Simulation summary

## Hg0.1875Zn0.8125S0.8125Te0.1875/Ge, coherently strained to (110)-oriented Ge
HSE06 + SOC results
valence-band offset (Hg0.1875Zn0.8125S0.8125Te0.1875 minus Ge): -1.318 eV
calculated band gap E_g of Hg0.1875Zn0.8125S0.8125Te0.1875: 1.873 eV
calculated band gap E_g of Ge: 0.716 eV

## Mg0.1875Zn0.8125O/Mg0.125Cd0.125Zn0.75O, coherently strained to (10−10)-oriented ZnO
HSE06 + SOC results
remark: this method failed a lab check: barrier for holes
valence-band offset (Mg0.1875Zn0.8125O minus Mg0.125Cd0.125Zn0.75O): -0.073 eV

## NaTaO3/KTaO3, coherently strained to (001)-oriented AgTa0.75Nb0.25O3
a dielectric-dependent hybrid + SOC results
valence-band offset (NaTaO3 minus KTaO3): -0.048 eV
calculated band gap E_g of NaTaO3: 4.349 eV
calculated band gap E_g of KTaO3: 3.831 eV

## Ba0.5Sr0.5ZrO3/PbHfO3, coherently strained to (001)-oriented PbHfO3
a dielectric-dependent hybrid + SOC results
valence-band offset (Ba0.5Sr0.5ZrO3 minus PbHfO3): -1.119 eV
calculated band gap E_g of Ba0.5Sr0.5ZrO3: 5.488 eV
calculated band gap E_g of PbHfO3: 3.484 eV

## PbSnO3/SrZrO3, coherently strained to (001)-oriented PbSnO3
a dielectric-dependent hybrid + SOC results
valence-band offset (PbSnO3 minus SrZrO3): 1.044 eV
calculated band gap E_g of PbSnO3: 3.003 eV
calculated band gap E_g of SrZrO3: 5.913 eV

## β-Al0.5In0.25Ga1.25O3/β-Ga2O3, coherently strained to (010)-oriented β-Al0.5In0.25Ga1.25O3
a dielectric-dependent hybrid + SOC results
remark: this method failed a lab check: barrier for holes
valence-band offset (β-Al0.5In0.25Ga1.25O3 minus β-Ga2O3): 0.092 eV

## InP0.8125Sb0.1875/ZnSe0.0625Te0.9375, coherently strained to (110)-oriented GaSb
HSE06 + SOC results
valence-band offset (InP0.8125Sb0.1875 minus ZnSe0.0625Te0.9375): 0.111 eV
calculated band gap E_g of InP0.8125Sb0.1875: 0.564 eV
calculated band gap E_g of ZnSe0.0625Te0.9375: 1.829 eV

## β-Ga2O3/β-Al0.75In0.25GaO3, coherently strained to (−201)-oriented β-Al1.25In0.5Ga0.25O3
a dielectric-dependent hybrid + SOC results
remark: this method failed a lab check: barrier for holes
valence-band offset (β-Ga2O3 minus β-Al0.75In0.25GaO3): -0.082 eV

## AlN/Al0.375Ga0.625N, coherently strained to (0001)-oriented GaN
HSE06 + SOC results
remark: this method failed a lab check: barrier for holes
valence-band offset (AlN minus Al0.375Ga0.625N): -0.255 eV

## SrHf0.75Ti0.25O3/PbTiO3, coherently strained to (001)-oriented SrHf0.75Ti0.25O3
a dielectric-dependent hybrid + SOC results
valence-band offset (SrHf0.75Ti0.25O3 minus PbTiO3): -1.431 eV
calculated band gap E_g of SrHf0.75Ti0.25O3: 4.862 eV
calculated band gap E_g of PbTiO3: 2.297 eV

## SrZr0.5Sn0.5O3/PbSnO3, coherently strained to (001)-oriented PbSnO3
a dielectric-dependent hybrid + SOC results
valence-band offset (SrZr0.5Sn0.5O3 minus PbSnO3): -1.218 eV
calculated band gap E_g of SrZr0.5Sn0.5O3: 6.728 eV
calculated band gap E_g of PbSnO3: 3.003 eV

## KSbO3/KNbO3, coherently strained to (001)-oriented SrTiO3
a dielectric-dependent hybrid + SOC results
valence-band offset (KSbO3 minus KNbO3): -0.371 eV
calculated band gap E_g of KSbO3: 1.436 eV
calculated band gap E_g of KNbO3: 2.983 eV